Calculated properties

| Compound | System | Method | Remark | Initial-state ΔBE(Zn 1s) vs. the Zn mean in the defect-free film [eV] | Initial-state Zn 1s core-level binding energy shift relative to the same atom in the defect-free structure [eV] |
|---|---|---|---|---|---|
| InGaZnO₄ in a low-density amorphous state at 5.53 g/cm³ | Zn atom (with a share of the trapped electrons; neighbours O at 1.94, 1.98 and 2.13 Å; nearest metal In at 2.52 Å; 2.7 Å from the defect) at an O vacancy holding one H (charge -1; as H on metal; the missing O was bonded to 1 In, 2 Ga and 1 Zn; nearest metals Ga at 1.8 Å, In at 2.5 Å, Ga at 2.5 Å, Zn at 2.7 Å and Zn at 2.9 Å) | r²SCAN | not checked against measurements; a learned potential made the glass; it may ionize in a larger cell; metals trap two of the electrons, and in HSE06 such forms are almost never as stable as charge +1; includes a lasting rearrangement of the glass; without the cell's charged background, about 0.2 eV higher per unit of positive charge; with the core hole its sign may differ | 0.32 | 0.10 |